| formula | system | theory | remark | result |
|---|---|---|---|---|
| bare, unpassivated ($\bar{1}$11) surface of the monoclinic polymorph of HfO$_2$ | surface Hf atom (bonded to 6 O, and to F of the adsorbate; 1.6 Å below the adsorbate-free surface's top heavy atom; one of 3 alike) beside the adsorbed product of the step WF5* → WF4* + F* (earlier: WF6 dissociates at its bond to F), adsorption density 0.76 nm⁻² | PBEsol ΔSCF on r2SCAN+rVV10 geometries | its lab check passed, but had no case like this; the product may have lower forms; less sure for a transition metal in a compound | hafnium 4f7/2 core-electron binding energy shift (ΔCEBE) from the same level in the substrate 0.22 eV |
| bare alpha-Al$_2$O$_3$ (1$\bar{1}$02) | Hf atom (bonded to 4 Cl, and to 2 O of the surface) of intact adsorbed HfCl4, adsorption density 0.82 nm⁻² | HSE06 ΔSCF on r2SCAN+rVV10 geometries | not checked against measurements; less sure for a transition metal in a compound | hafnium 4f7/2 core-electron binding energy shift (ΔCEBE) from Hf bonded to 4 Cl in gaseous HfCl$_4$ -1.90 eV |
| hydroxyl-covered monoclinic ZrO$_2$($\bar{1}$11) with a bridging OH density of 4.5 × 10¹⁴ cm⁻² | Hf atom (bonded to 4 O, and to 2 O of the surface) of intact adsorbed Hf(OMe)4, adsorption density 0.75 nm⁻² | HSE06 ΔSCF on r2SCAN+rVV10 geometries | not checked against measurements; a bond of the surface opens; less sure for a transition metal in a compound | ΔE$_B$(Hf 4f7/2) w.r.t. Hf bonded to 4 O in gas-phase Hf(OMe)4 -0.62 eV |